AuRh$_2$Mg$_3$Y$_3$ in P$\bar{6}$2m, hexagonal by r2SCAN meta-GGA => minimum Mg–Au interatomic distance 2.74 Å, minimum Mg–Rh interatomic distance 2.82 Å, minimum Y–Rh interatomic distance 3.00 Å
Ga$_2$Au$_2$MgSc in P$\bar{3}$m1, trigonal by r2SCAN meta-GGA => minimum Au–Ga interatomic distance 2.56 Å, minimum Sc–Ga interatomic distance 2.98 Å, minimum Mg–Au interatomic distance 3.03 Å
SrZn2Ge2 in I4/mmm by r2SCAN meta-GGA => smallest zinc–zinc separation d$_{min}$ 2.47 Å, minimum Zn–Ge interatomic distance 2.61 Å, minimum Sr–Zn interatomic distance 3.36 Å
Li$_2$Cs$_2$B$_2$P$_4$O$_{15}$ in P$\bar{1}$, triclinic by r2SCAN meta-GGA => minimum B–O interatomic distance 1.45 Å, minimum P–O interatomic distance 1.49 Å, minimum Li–O interatomic distance 1.87 Å, minimum Cs–O interatomic distance 3.06 Å